DFT results

crystal & symmetry & system & method & single-atom spring constant k_max along the stiffest direction with all other atoms clamped [eV/Å²] & on-site force constant along the intermediate principal axis (all other atoms fixed) [eV/Å²] & smallest eigenvalue of the on-site force-constant matrix with all other atoms held fixed [eV/Å²] \\
\hline
zinc-blende SiGe & F-43m & C on Si's site next to interstitial H, an ordered alloy, charge 0, C3v symmetry, atom: the defect's C, with 1 H and 3 Ge as neighbours & r2SCAN & 33.3 & 14.3 & 14.3 \\
alpha-germanium & - & complex of a Si substitutional and a C substitutional (Si_Ge–C_Ge), at the measured lattice, charge 0, C3v symmetry, atom: the defect's C, with 1 Si and 3 Ge as neighbours & r2SCAN & 12.7 & 9.99 & 9.96 \\
hexagonal boron nitride & - & complex of a C substitutional on B and a C substitutional on B (C_B–C_B), at the measured lattice, charge +1, C2v symmetry, atom: one of the defect's two C, with 3 N as neighbours & r2SCAN & 60.5 & 59.1 & 8.34 \\
B1 magnesium monoxide & - & complex of a F substitutional on O and a B substitutional on Mg (F_O–B_Mg), charge +2, Cs symmetry, atom: the defect's F, with 5 Mg as neighbours & r2SCAN & 7.34 & 6.27 & 6.11 \\